DFT results

## indium telluride chloride (InTeCl) (space group Pm)
optB86b-vdW results
magnetization M: 0.0 μ_B/atom

## Li3Cu3Nb2S8 (space group I213)
DFT-r2SCAN results
magnetization M: 0.0 μ_B/atom

## PbCu2HgS4 (space group I-42m)
DFT-HSE06 results
magnetization M: 0.0 μ_B/atom

## RaSeO4 (space group I41/a)
DFT-PBEsol results
magnetization M: 0.0 μ_B/atom

## HfBeB (space group Pmmm)
DFT-r2SCAN results
magnetization M: 0.0 μ_B/atom

## SrP (space group P-62m)
r2SCAN+rVV10 results
magnetization M: 0.0 μ_B/atom

## NaLi2AlF6 (space group R-3)
r2SCAN+rVV10 results
magnetization M: 0.0 μ_B/atom

## ErGeNbO6 (space group P312)
DFT-r2SCAN results
remark: 4f moments left out
magnetization M: 0.0 μ_B/atom

## ZnGeSiO5 (space group C2/c)
DFT-HSE06 results
magnetization M: 0.0 μ_B/atom

## CaCu2O2 (space group I41/amd)
DFT-r2SCAN results
magnetization M: 0.0 μ_B/atom

## HoIn3 (space group Pm-3m)
DFT-r2SCAN results
remark: 4f moments left out
magnetization M: 0.0 μ_B/atom

## ZnC2N4H2 (space group Pnnm)
r2SCAN+rVV10 results
magnetization M: 0.0 μ_B/atom